According to HSE06, a (100) slab of strontium cobalt technetium oxide Sr2CoTcO6 (space group #87) (8.2 Å thin film) (remark: not the ground state) has a net magnetic moment of 0.20 μB/atom.

According to AM05, the V_Sb^{0} defect in Ga4P3Sb (space group #121) (32 atoms/cell) has a largest spin moment on one atom of 0.071 μB.

According to WC, the (001) surface of Sc4In2O (space group I4/mmm) (7.5 Å film) has a work function of 3.56 eV.

At the GW (G0W0 from r2SCAN) level, the Hg_Cd defect in magnesium cadmium zinc sulfide MgCdZn4S6 (space group #146) (1/4 substitution) shows a calculated widest gap near the Fermi level of 3.385 eV and a calculated gap between filled and empty levels of 3.385 eV.